cubic RbBH₄ in F4̄3m was studied in r2SCAN meta-GGA, where its scattering efficiency S of the strongest band at Raman shifts from 1800 to 2800 cm⁻¹ equals 196.2 10⁻⁹ per cm and steradian.

monoclinic H6 Mg2 Ru1 in C2/m was studied in r2SCAN meta-GGA, where its scattering efficiency S of the strongest band at Raman shifts from 1800 to 2800 cm⁻¹ equals 1260.9 10⁻⁹ per cm and steradian.